DFT results

The reaction Al(THF)* + 3 F* → Al vacancy + AlF3(THF)(g) at a top Al atom (originally bonded to 6 F) on (01-12) surface of α-AlF3 at its hexacoordinate site (1.92 nm² cell) was studied in RPBE//r2SCAN+rVV10 (remark: not checked against measurements; a state may be metastable), where its etch product desorption energy equals 2.66 eV.